First-principles data

Compound  Symmetry  Case  Method  Unpaired electrons (charge +1)  Unpaired electrons (charge 0)
Sm-Au-Bi compound Sm$_3$Au$_3$Bi$_4$  I$\bar{4}$3d  H at an interstitial site (H$_\text{i}$)  r²SCAN+rVV10 with HSE06 band edges  0.00  1